Simulation summary

With r2SCAN+rVV10, we obtain for C24H24N2O12 [#2] a mean Bader effective charge Q_B of C of 0.37 e, a mean Bader effective charge Q_B of H of 0.37 e, a mean Bader effective charge Q_B of O of -1.25 e and a mean Bader effective charge Q_B of N of -1.38 e.

With r2SCAN+U, we obtain for the lithium cadmium molybdenum fluoride LiCdMoF6 [#163] an elastic constant C11 of 108 GPa, an elastic constant C12 of 58.2 GPa, an elastic constant C13 of 60.6 GPa, an elastic constant C33 of 81.8 GPa, an elastic constant C44 of 40.3 GPa and an elastic constant C15 of 7.7 GPa.

Calculations on Fr3RhCl6 [C2/m] with r2SCAN+rVV10 yield an electron band mass of 1.30 m_0.

Calculations on the sodium copper hafnium selenide NaCuHfSe3 [#62] with r²SCAN yield an elastic constant C44 of 27.9 GPa, an elastic constant C55 of 5.1 GPa and an elastic constant C66 of 15.2 GPa.

Calculations on weberite-type Cd2O7Sb2 with r2SCAN + SOC yield a spin splitting of the valence band of 0.00 meV, a valence-band spin-splitting coefficient α of 0.00 eV Å, a spin-splitting energy ΔE (CB) of 0.00 meV and a k-linear conduction-band spin-splitting coefficient of 0.00 eV Å.

Calculations on the Sr-Au-Zn-Al compound Sr2Au4Zn3Al [#115] with r²SCAN yield a shear modulus of 17.9 GPa, an elastic modulus (E) of 49.7 GPa, a transverse contraction ratio of 0.39, a D_calc of 9.26 g/cm^3, a bulk modulus of elasticity of 76.1 GPa and an A^U of 1.7.

Calculations on C7H6Cl4N2O2 [#9] with r2SCAN+rVV10 yield an energy offset between the first and second valence bands of 0.00 eV.

Calculations on AcLiO8S2 [#164] with r²SCAN yield an enthalpy of formation of -2.27 eV/atom.

Calculations on Zr2Ru6B [Fm-3m] with r²SCAN yield a zirconium 4d occupation number per atom of 2.9, a barycentre of the filled part of the Zr 4d band referenced to the Fermi energy of -2.35 eV, a ruthenium 4d occupation number per atom of 7.2, a barycentre of the filled part of the Ru 4d band referenced to the Fermi energy of -2.35 eV, a boron 2p occupation number per atom of 2.4 and a barycentre of the filled part of the B 2p band referenced to the Fermi energy of -4.25 eV.

With r²SCAN, we obtain for the yttrium scandium gold oxide YSc2AuO [#123] a calculated band gap with SOC of 0.00 eV.

With r²SCAN, we obtain for the calcium silver silicide Ca2AgSi [#11] a width of the photon-energy range with hyperbolic dispersion of 0.13 eV and an average interband dielectric loss factor ε″ over the 800–2500 nm band of 17.

With r2SCAN+rVV10, we obtain for the strontium selenide SrSe3 [#41] an electron DOS effective mass of 0.47 m_0, a conduction band effective density of states N_c at 300 K of 8e+18 cm⁻³, an energy separation to the next conduction band of 0.13 eV, a hole effective mass m_p* of 0.61 m_0, a m*_DOS,h of 0.62 m_0 and a VB effective density of states at 300 K of 1.2e+19 cm⁻³.

With r²SCAN, we obtain for CaGaIO6 [#163] an avg. Bader vol. (Ca) of 12.3 Å3, an avg. Bader vol. (Ga) of 7.0 Å3, an avg. Bader vol. (I) of 8.4 Å3 and an avg. Bader vol. (O) of 14.3 Å3.

Calculations on AlGeO5Y [#15] with r2SCAN shifted to the HSE06 gap yield a principal refractive index at 589 nm (9° from a) of 1.81, a refractive index at 589 nm nearly normal to the ab plane of 1.85 and an index of refraction for b-polarized light (589 nm) of 1.90.

With r²SCAN, we obtain for the lanthanum gold antimonide LaAu4Sb [#216] a lanthanum 5d occupation number per atom of 2.0, a barycentre of the filled part of the La 5d band referenced to the Fermi energy of -3.78 eV, a lanthanum 4f occupation number per atom of 0.2, a barycentre of the filled part of the La 4f band referenced to the Fermi energy of -2.43 eV, a gold 5d occupation number per atom of 9.7 and a barycentre of the filled part of the Au 5d band referenced to the Fermi energy of -4.79 eV.

With r²SCAN, we obtain for the Y-Mg-Pd compound YMg2Pd9 [#123] a zz component of the Y electric-field-gradient tensor in its principal axis system of -0.84 ×10²¹ V/m², a η_Q(Y) of 0.00, a zz component of the Mg electric-field-gradient tensor in its principal axis system of -0.09 ×10²¹ V/m², a η_Q(Mg) of 0.00, a Mg quadrupolar coupling constant C_Q (absolute value) of 0.423 MHz and a max. NQR freq. (Mg) of 0.127 MHz.